Computed values

According to DFT-r2SCAN, La2Pd2Ge in C2/c has a mean imaginary dielectric constant ε₂ due to interband transitions at wavelengths of 800 to 2500 nm of 36.
At the DFT-r2SCAN level, La2Pd6P3 in P-62m shows a mean imaginary dielectric constant ε₂ due to interband transitions at wavelengths of 800 to 2500 nm of 30.
At the DFT-r2SCAN level, Ge3NbSr in P6_3/mmc, No. 194 shows a mean imaginary dielectric constant ε₂ due to interband transitions at wavelengths of 800 to 2500 nm of 24.
According to DFT-r2SCAN, Ca3Au2Si3 in Cmcm has a mean imaginary dielectric constant ε₂ due to interband transitions at wavelengths of 800 to 2500 nm of 17.
According to DFT-r2SCAN, Au5Si in P1, No. 1 has a mean imaginary dielectric constant ε₂ due to interband transitions at wavelengths of 800 to 2500 nm of 44.
According to DFT-r2SCAN, SiTe2Zr6 in P-62m, No. 189 has a mean imaginary dielectric constant ε₂ due to interband transitions at wavelengths of 800 to 2500 nm of 36.
At the DFT-r2SCAN level, CuIn2Rh4Sc in P4/mmm, No. 123 shows a mean imaginary dielectric constant ε₂ due to interband transitions at wavelengths of 800 to 2500 nm of 28.
According to DFT-r2SCAN, Dy3Rh3Ga8 in Immm has a mean imaginary dielectric constant ε₂ due to interband transitions at wavelengths of 800 to 2500 nm of 34.
According to DFT-r2SCAN, In2S6Ta3 in R32, No. 155 has a mean imaginary dielectric constant ε₂ due to interband transitions at wavelengths of 800 to 2500 nm of 1.8.
According to DFT-r2SCAN, TbPdSb in P63/mmc has a mean imaginary dielectric constant ε₂ due to interband transitions at wavelengths of 800 to 2500 nm of 17.
At the DFT-r2SCAN level, La2RhPtGe4 in Amm2 shows a mean imaginary dielectric constant ε₂ due to interband transitions at wavelengths of 800 to 2500 nm of 25.
According to DFT-r2SCAN, Li3Au in Fm-3m has a mean imaginary dielectric constant ε₂ due to interband transitions at wavelengths of 800 to 2500 nm of 37.
At the r2SCAN+rVV10 level, PdSe2TeY4 in P2/m, No. 10 shows a mean imaginary dielectric constant ε₂ due to interband transitions at wavelengths of 800 to 2500 nm of 21.
According to DFT-r2SCAN, Al3CuHf2 in P6_3/mmc, No. 194 has a mean imaginary dielectric constant ε₂ due to interband transitions at wavelengths of 800 to 2500 nm of 35.
According to DFT-r2SCAN, Pt3Sr2Zn in P6_3/mmc, No. 194 has a mean imaginary dielectric constant ε₂ due to interband transitions at wavelengths of 800 to 2500 nm of 34.
According to DFT-r2SCAN, La2GaSi2 in C2/m has a mean imaginary dielectric constant ε₂ due to interband transitions at wavelengths of 800 to 2500 nm of 30.
According to DFT-r2SCAN, La4Cu in I4/m has a mean imaginary dielectric constant ε₂ due to interband transitions at wavelengths of 800 to 2500 nm of 47.
At the DFT-r2SCAN level, CGa2Hf4N in P-3m1, No. 164 shows a mean imaginary dielectric constant ε₂ due to interband transitions at wavelengths of 800 to 2500 nm of 24.
According to DFT-r2SCAN, Zr2GaAl2 in Fdd2 has a mean imaginary dielectric constant ε₂ due to interband transitions at wavelengths of 800 to 2500 nm of 28.
According to DFT-r2SCAN, Nb3Rh2V3 in R32, No. 155 has a mean imaginary dielectric constant ε₂ due to interband transitions at wavelengths of 800 to 2500 nm of 71.
At the DFT-r2SCAN level, MgMn4P2 in Cmmm, No. 65 shows a mean imaginary dielectric constant ε₂ due to interband transitions at wavelengths of 800 to 2500 nm of 27.
According to r2SCAN+rVV10, As4CaLa2Y in P2/m, No. 10 has a mean imaginary dielectric constant ε₂ due to interband transitions at wavelengths of 800 to 2500 nm of 12.
At the DFT-r2SCAN level, MgMnPt2 in P4/mmm shows a mean imaginary dielectric constant ε₂ due to interband transitions at wavelengths of 800 to 2500 nm of 40.
According to DFT-r2SCAN, CuNiSi in P6_3/mmc, No. 194 has a mean imaginary dielectric constant ε₂ due to interband transitions at wavelengths of 800 to 2500 nm of 12.